DFT results

When interstitial H in Li3AgTe2 (space group Ia-3) is calculated with the study of a defect (r2SCAN, against HSE06's band edges), the E_f(H_i⁺, E_F = E_VBM) is 1.06 eV and the ΔE_f of the defect at midgap under optimal growth conditions for its formation is 1.92 eV.

When interstitial H in KSrPSe4 (space group P21/m) is calculated with the study of a defect (r2SCAN+rVV10, against HSE06's band edges), the E_f(H_i⁺, E_F = E_VBM) is 0.24 eV and the ΔE_f of the defect at midgap under optimal growth conditions for its formation is 1.49 eV.

We ran the study of a defect (r2SCAN+rVV10, against HSE06's band edges) on the H interstitial (H_i) in tetragonal Mg2BiI (space group I-42d, #122) and found that its E_f(H_i⁺, E_F = E_VBM) is 0.48 eV.